Calculated properties

According to PBEsol against the same structure, Na$_{3}$PO$_{4}$ (Pmn2$_{1}$, No. 31) (compare: structure) has a PBEsol energy above the lower-energy polymorph reported for this attempt of 3 meV atom⁻¹.